1. Hf₂S [No. 194], Au substitutional on Hf (Au_{Hf}), 1 in every 16 substituted: r²SCAN ΔE_sub 1.12 eV
2. B1 AlN, As substitutional on N (As_{N}), 1 in every 27 substituted: PET-OMat-S (machine-learned potential) ΔE_sub 8.15 eV